First-principles data

Compound & Symmetry & Case & Functional & Remark & Isotropic ¹⁷O hyperfine coupling a [MHz] & Axial ¹⁷O hyperfine coupling b (A∥ = a + 2b) [MHz] \\
\hline
α-Al$_{2}$O$_{3}$ & R$\bar{3}$c, #167 & O-site Se, charge +1, spin 1/2, about C2 symmetry, nucleus: O with 4 Al at 1.87 to 2.01 Å, 2.68 Å from the atom with the most spin, mean of 2 alike & r2SCAN on HSE06 geometries & this charge is never the stable one; in a test radical the isotropic part was over 25% off the all-electron value & -13.1 & -8.43 \\